Computed values

* RuSi (space group Pm$\bar{3}$m), compressive loading in the [100] direction, uniaxial stress state: r²SCAN (remark: past the first instability in r2SCAN) smallest ruthenium–ruthenium separation at maximum stress between atoms that were neighbours at zero strain 2.45 angstrom, longest Ru–Ru bond length at peak stress (bonds as defined in the unstrained crystal) 3.09 angstrom, smallest silicon–silicon separation at maximum stress between atoms that were neighbours at zero strain 2.45 angstrom, longest Si–Si bond length at peak stress (bonds as defined in the unstrained crystal) 3.09 angstrom, minimum Ru–Si distance at maximum stress among atoms that are neighbors in the unstrained crystal 2.5 angstrom, maximum Ru–Si bond length at peak stress (bonds as defined in the unstrained crystal) 2.50 angstrom